First-principles data

At the DFT (r2SCAN) level, Se<sub>O</sub> in α-alumina (minimum-energy configuration at every charge state) (remark: not checked against measurements) shows a relaxation volume ΔV<sub>rel</sub> of the 0 charge state of 18.5 Å3, a formation energy sensitivity to equibiaxial tensile strain in the (001) plane for the defect with charge 0, ∂E<sub>form</sub>/∂ε of -468 meV/%, a dE_f/dε for uniaxial stress ∥ [100] (ε > 0 in tension, q = 0, min. over orientations) of -168 meV/% and a rate of change of the formation energy with uniaxial-stress tensile strain along [100], q = 0, highest value over orientations of -163 meV/%.

At the hybrid DFT (HSE06) level, S<sub>O</sub>-In<sub>Hf</sub> in baddeleyite-type hafnium oxide (minimum-energy configuration at every charge state) (remark: not checked against measurements) shows a relaxation volume in charge state -1 with the Fermi level at the valence band maximum of 9.1 Å3, a ΔV<sub>rel</sub> (q = -1, E<sub>F</sub> = E<sub>C</sub>) of 9.1 Å3, a linear strain dependence of the formation energy under in-plane biaxial tension on (001), defect charge -1, Fermi level pinned at the valence band edge of -313 meV/% and a strain sensitivity of the charged-state formation energy at the VBM, q = -1, uniaxial tensile stress along [100], signed per unit tensile strain of -73 meV/%.

At the DD-r2SCAN level, Be on C's site next to a vacancy of C in C [Fd-3m] (in its lowest form at each charge) shows a relaxation volume ΔV<sub>rel</sub> of the 0 charge state of 0.5 Å3, a formation energy sensitivity to equibiaxial tensile strain in the (001) plane for the defect with charge 0, ∂E<sub>form</sub>/∂ε of -24 meV/%, a dE_f/dε for uniaxial stress ∥ [110] (ε > 0 in tension, q = 0, min. over orientations) of -95 meV/% and a rate of change of the formation energy with uniaxial-stress tensile strain along [110], q = 0, highest value over orientations of 71 meV/%.

At the DD-r2SCAN level, Pt<sub>i</sub> in CuAu-type InGaAs<sub>2</sub> (ordered alloy, at the energy minimum of the migration path) (remark: a rival form or path lies close; not checked against measurements) shows a relaxation volume ΔV<sub>rel</sub> of the 0 charge state of 19.5 Å3.

At the DFT (r2SCAN) level, C on O's site next to Ga on In's site in bixbyite In2O3 [Ia-3] (in its lowest form at each charge) (remark: not checked against measurements) shows a relaxation volume in charge state +2 with the Fermi level at the valence band maximum of 15.4 Å3, a ΔV<sub>rel</sub> (q = +2, E<sub>F</sub> = E<sub>C</sub>) of 26.2 Å3, a lowest (most negative or least positive) strain derivative of the formation energy among defect orientations, (001) biaxial tension, charge state +2, Fermi level at the valence band maximum of -245 meV/%, a (dE_f/dε_∥)_max over orientations, (001) biaxial strain, tension positive, q = +2, E<sub>F</sub> = E<sub>VBM</sub> of -7 meV/%, a strain derivative of the defect formation energy for uniaxial stress along [110] (tensile strain positive), charge state +2, E<sub>F</sub> at the VBM, minimum over defect orientations of -116 meV/% and a max ∂E<sub>form</sub>/∂ε for [110] uniaxial stress, tension positive, maximum taken over orientations, charge state q = +2, ε<sub>F</sub> = VBM of 31 meV/%.

According to hybrid DFT (HSE06), vanadium (V, which isn't a vacancy) on Y's site in cubic Y2O3 [Ia-3] (in its lowest form at each charge) (remark: not checked against measurements) has a relaxation volume in charge state +1 with the Fermi level at the valence band maximum of -14.3 Å3 and a ΔV<sub>rel</sub> (q = +1, E<sub>F</sub> = E<sub>C</sub>) of -9.7 Å3.

At the hybrid DFT (HSE06) level, N<sub>C</sub>-B<sub>Si</sub> in 4H-silicon carbide (minimum-energy configuration at every charge state) (remark: not checked against measurements) shows a relaxation volume ΔV<sub>rel</sub> of the 0 charge state of -7.1 Å3, a formation energy sensitivity to equibiaxial tensile strain in the (001) plane for the defect with charge 0, ∂E<sub>form</sub>/∂ε of 299 meV/% and a strain derivative of the defect formation energy under uniaxial tension along [100], charge state 0 of 118 meV/%.

According to DD-r2SCAN, H<sub>i</sub>-Ca<sub>Ga</sub> in beta-gallium oxide [C2/m] (minimum-energy configuration at every charge state) (remark: not checked against measurements) has a relaxation volume in charge state +1 with the Fermi level at the valence band maximum of 14.1 Å3 and a ΔV<sub>rel</sub> (q = +1, E<sub>F</sub> = E<sub>C</sub>) of 21.3 Å3.

According to hybrid DFT (HSE06), Si<sub>Al</sub>-Li<sub>Al</sub> in aluminum nitride (minimum-energy configuration at every charge state) (remark: not checked against measurements) has a relaxation volume ΔV<sub>rel</sub> of the 0 charge state of -0.5 Å3, a formation energy sensitivity to equibiaxial tensile strain in the (001) plane for the defect with charge 0, ∂E<sub>form</sub>/∂ε of -45 meV/%, a dE_f/dε for uniaxial stress ∥ [100] (ε > 0 in tension, q = 0, min. over orientations) of -27 meV/% and a rate of change of the formation energy with uniaxial-stress tensile strain along [100], q = 0, highest value over orientations of -10 meV/%.

At the DFT-PBEsol level, Pd<sub>i</sub> in cubic scandium oxide (at the energy minimum of the migration path) (remark: a rival form or path lies close; not checked against measurements) shows a relaxation volume ΔV<sub>rel</sub> of the 0 charge state of 13.9 Å3.

According to hybrid DFT (HSE06), Zn<sub>Ga</sub>-F<sub>N</sub> in gallium nitride (minimum-energy configuration at every charge state) (remark: not checked against measurements) has a relaxation volume in charge state -1 with the Fermi level at the valence band maximum of 6.6 Å3, a ΔV<sub>rel</sub> (q = -1, E<sub>F</sub> = E<sub>C</sub>) of 0.5 Å3, a linear strain dependence of the formation energy under in-plane biaxial tension on (001), defect charge -1, Fermi level pinned at the valence band edge of -29 meV/%, a strain derivative of the defect formation energy for uniaxial stress along [100] (tensile strain positive), charge state -1, E<sub>F</sub> at the VBM, minimum over defect orientations of -50 meV/% and a max ∂E<sub>form</sub>/∂ε for [100] uniaxial stress, tension positive, maximum taken over orientations, charge state q = -1, ε<sub>F</sub> = VBM of 51 meV/%.

According to DFT (r2SCAN), H<sub>i</sub>-Mg<sub>Si</sub> in low quartz (silica) (minimum-energy configuration at every charge state) (remark: not checked against measurements) has a relaxation volume in charge state -1 with the Fermi level at the valence band maximum of 18.2 Å3, a ΔV<sub>rel</sub> (q = -1, E<sub>F</sub> = E<sub>C</sub>) of 3.3 Å3, a linear strain dependence of the formation energy under in-plane biaxial tension on (001), defect charge -1, Fermi level pinned at the valence band edge of -111 meV/%, a strain derivative of the defect formation energy for uniaxial stress along [100] (tensile strain positive), charge state -1, E<sub>F</sub> at the VBM, minimum over defect orientations of -72 meV/% and a max ∂E<sub>form</sub>/∂ε for [100] uniaxial stress, tension positive, maximum taken over orientations, charge state q = -1, ε<sub>F</sub> = VBM of 0 meV/%.

According to DFT-PBEsol, He<sub>i</sub> in fluorite calcium fluoride (at the energy minimum of the migration path) (remark: not checked against measurements) has a relaxation volume ΔV<sub>rel</sub> of the 0 charge state of 2.4 Å3.

At the DD-r2SCAN level, Ni<sub>Ga</sub> in gallium arsenide (minimum-energy configuration at every charge state) shows a relaxation volume in charge state -2 with the Fermi level at the valence band maximum of -4.7 Å3, a ΔV<sub>rel</sub> (q = -2, E<sub>F</sub> = E<sub>C</sub>) of -41.0 Å3, a linear strain dependence of the formation energy under in-plane biaxial tension on (001), defect charge -2, Fermi level pinned at the valence band edge of 25 meV/%, a strain derivative of the defect formation energy for uniaxial stress along [110] (tensile strain positive), charge state -2, E<sub>F</sub> at the VBM, minimum over defect orientations of 0 meV/% and a max ∂E<sub>form</sub>/∂ε for [110] uniaxial stress, tension positive, maximum taken over orientations, charge state q = -2, ε<sub>F</sub> = VBM of 24 meV/%.

At the RPBE level, S<sub>Ta</sub> in rock-salt tantalum carbide [Fm-3m] (remark: not checked against measurements) shows a trace of the relaxation volume tensor of 0.0 Å3, a slope of the defect formation energy versus biaxial strain in the (001) plane (tensile positive) of -1 meV/% and a strain derivative of the defect formation energy under uniaxial tension along [100] of 0 meV/%.

At the DFT (r2SCAN) level, Al on Zr's site next to F on O's site in HfZrO4 [Pc] (an ordered alloy, in its lowest form at each charge) (remark: not checked against measurements) shows a relaxation volume ΔV<sub>rel</sub> of the 0 charge state of -2.2 Å3, a formation energy sensitivity to equibiaxial tensile strain in the (001) plane for the defect with charge 0, ∂E<sub>form</sub>/∂ε of 39 meV/% and a strain derivative of the defect formation energy under uniaxial tension along [100], charge state 0 of -26 meV/%.

According to DFT (r2SCAN), diffusion of interstitial C in orthorhombic titanium disilicide [Cmcm] (at the energy maximum along the (010) in-plane migration path, 3 Si and 1 Ti around C) (remark: rough, from a coarse k-mesh) has a trace of the relaxation volume tensor of 11.6 Å3.

At the DFT (r2SCAN) level, Au<sub>Ge</sub> in germanium (minimum-energy configuration at every charge state) (remark: the spin is unsure) shows a relaxation volume in charge state +1 with the Fermi level at the valence band maximum of 4.2 Å3, a ΔV<sub>rel</sub> (q = +1, E<sub>F</sub> = E<sub>C</sub>) of 11.6 Å3, a lowest (most negative or least positive) strain derivative of the formation energy among defect orientations, (001) biaxial tension, charge state +1, Fermi level at the valence band maximum of -90 meV/%, a (dE_f/dε_∥)_max over orientations, (001) biaxial strain, tension positive, q = +1, E<sub>F</sub> = E<sub>VBM</sub> of 106 meV/%, a strain derivative of the defect formation energy for uniaxial stress along [110] (tensile strain positive), charge state +1, E<sub>F</sub> at the VBM, minimum over defect orientations of -44 meV/% and a max ∂E<sub>form</sub>/∂ε for [110] uniaxial stress, tension positive, maximum taken over orientations, charge state q = +1, ε<sub>F</sub> = VBM of 52 meV/%.

At the DD-r2SCAN level, Te<sub>Si</sub>-In<sub>Si</sub> in silicon (minimum-energy configuration at every charge state) shows a relaxation volume ΔV<sub>rel</sub> of the 0 charge state of 22.7 Å3, a formation energy sensitivity to equibiaxial tensile strain in the (001) plane for the defect with charge 0, ∂E<sub>form</sub>/∂ε of -177 meV/%, a dE_f/dε for uniaxial stress ∥ [110] (ε > 0 in tension, q = 0, min. over orientations) of -107 meV/% and a rate of change of the formation energy with uniaxial-stress tensile strain along [110], q = 0, highest value over orientations of -59 meV/%.

According to DFT (r2SCAN), V<sub>Ta</sub>-Pd<sub>Ta</sub> in θ-tantalum nitride [P-6m2] (at the energy minimum of the migration path) (remark: a rival form or path lies close; not checked against measurements) has a trace of the relaxation volume tensor of -2.3 Å3.

At the DD-r2SCAN level, Si<sub>Hf</sub>-P<sub>Si</sub> in zircon-type hafnium silicate (minimum-energy configuration at every charge state) (remark: not checked against measurements) shows a relaxation volume in charge state -1 with the Fermi level at the valence band maximum of 7.3 Å3, a ΔV<sub>rel</sub> (q = -1, E<sub>F</sub> = E<sub>C</sub>) of 3.4 Å3, a linear strain dependence of the formation energy under in-plane biaxial tension on (001), defect charge -1, Fermi level pinned at the valence band edge of -173 meV/%, a strain derivative of the defect formation energy for uniaxial stress along [100] (tensile strain positive), charge state -1, E<sub>F</sub> at the VBM, minimum over defect orientations of -86 meV/% and a max ∂E<sub>form</sub>/∂ε for [100] uniaxial stress, tension positive, maximum taken over orientations, charge state q = -1, ε<sub>F</sub> = VBM of -77 meV/%.

According to DFT (r2SCAN), F on O's site next to F on O's site in alpha-quartz GeO2 [P3121] (in its lowest form at each charge) (remark: the pair may not be bound; not checked against measurements) has a relaxation volume in charge state -2 with the Fermi level at the valence band maximum of 3.1 Å3, a ΔV<sub>rel</sub> (q = -2, E<sub>F</sub> = E<sub>C</sub>) of -10.3 Å3, a linear strain dependence of the formation energy under in-plane biaxial tension on (001), defect charge -2, Fermi level pinned at the valence band edge of -77 meV/%, a strain derivative of the defect formation energy for uniaxial stress along [100] (tensile strain positive), charge state -2, E<sub>F</sub> at the VBM, minimum over defect orientations of -33 meV/% and a max ∂E<sub>form</sub>/∂ε for [100] uniaxial stress, tension positive, maximum taken over orientations, charge state q = -2, ε<sub>F</sub> = VBM of -20 meV/%.

According to DD-r2SCAN, S<sub>Zn</sub> in zinc-blende ZnS (minimum-energy configuration at every charge state) (remark: not checked against measurements) has a relaxation volume ΔV<sub>rel</sub> of the 0 charge state of 10.1 Å3, a lower bound over defect orientations of the formation energy change per unit tensile biaxial strain in the (001) plane, defect charge 0 of -68 meV/%, a maximum dE_f/dε over defect orientations for biaxial tensile strain in the (001) plane, charge state 0 of 15 meV/%, a dE_f/dε for uniaxial stress ∥ [110] (ε > 0 in tension, q = 0, min. over orientations) of -36 meV/% and a rate of change of the formation energy with uniaxial-stress tensile strain along [110], q = 0, highest value over orientations of 51 meV/%.

At the hybrid DFT (HSE06) level, Au<sub>i</sub> in anatase (titanium dioxide) (at the energy minimum of the migration path) (remark: not checked against measurements) shows a relaxation volume in charge state +1 with the Fermi level at the valence band maximum of 11.6 Å3 and a ΔV<sub>rel</sub> (q = +1, E<sub>F</sub> = E<sub>C</sub>) of 11.4 Å3.